{"compound": "baddeleyite-type HfO2", "system": "W-Y pair (W_Hf–Y_Hf), charge +1, atom: O with 1 W at 1.86 Å, 1 Hf at 2.20 Å and 1 Y at 2.37 Å, 1.9 Å from the defect", "method": "r2SCAN", "ground-state q_Bader(O) [e]": -1.15, "change in O Bader charge relative to the perfect crystal [e]": 0.14}